Computed values

Ir₂Ca (#194) / DFT (r2SCAN) / real permittivity ε′ at 633 nm -6.3 / imaginary relative permittivity (2nk) at 633 nm 28
ordered Zr₀.₂Ti₀.₈Fe (#123) / DFT (r2SCAN) / unscreened free-electron (Drude) plasma energy 4.98 eV / minimum unscreened plasma energy over polarizations 3.95 eV / energy of the lowest-lying plasmon 15.19 eV / percentage of solar radiation absorbed by an opaque slab 42 % / luminous transmittance of a 10 nm thick film 25 % / hyperbolic bandwidth 0.00 eV
NbTl₂LiS₄ (#70) / r2SCAN+rVV10 / energy spacing of the two uppermost valence bands 0.14 eV
La3ScMg2 (P4/mmm) / DFT (r2SCAN) / magnetization M 0.03 μB/atom
olivine CoLiAsO₄ / r2SCAN+U / avg. Bader vol. (Li) 3.1 Å^3 / avg. Bader vol. (Co) 9.6 Å^3 / avg. Bader vol. (As) 7.6 Å^3 / avg. Bader vol. (O) 14.0 Å^3
In₄Pd₂La (#62) / DFT (r2SCAN) / electron occupation of the 5s subshell per indium atom 1.1 / occupied In 5s band center relative to the Fermi level -5.61 eV / electron occupation of the 5p subshell per indium atom 1.9 / occupied In 5p band center relative to the Fermi level -2.86 eV
MnYNa₂O₄ (#15) / r2SCAN+U / cell volume per atom 12.3 Å^3/atom
Al₅Pd₂La (#71) / DFT (r2SCAN) / density of states at the Fermi level 0.30 per eV per atom
NdCsS₄ (#125) / hybrid DFT (HSE06) (remark: 4f levels left out) / calculated minimum direct band gap 2.30 eV
SnTe₅ (#12) / r2SCAN+rVV10 / ε_2^inter(3 eV) 21 / ε_2^inter(5 eV) 6.5
Rh₄MgY (#216) / DFT (r2SCAN) / electron occupation of the 4d subshell per yttrium atom 2.1 / occupied Y 4d band center relative to the Fermi level -2.48 eV / electron occupation of the 4d subshell per rhodium atom 8.3 / occupied Rh 4d band center relative to the Fermi level -2.51 eV
Al₂Ba₃Sb₄ (#62) / r2SCAN+rVV10 / cell volume per atom 34.5 Å^3/atom